low-cristobalite SiO2(101) (single-silanol coverage: 4.9 nm⁻²), band of the Si-O stretch of OH bonded to Si (mixed with the motion of the slab's own bonds; the higher in wavenumber of 2 such; one mode per cell) at the reacting site after the step O-Ru(C5H5)* + H2O → O-Ru(OH)* + CpH (earlier: RuCp2 binds at O-H and loses Cp as CpH), 1.6 nm² surface cell by r2SCAN+rVV10 (remark: not checked against measurements; the product may have lower forms) => infrared intensity (per cell, field normal to the surface) 48 km/mol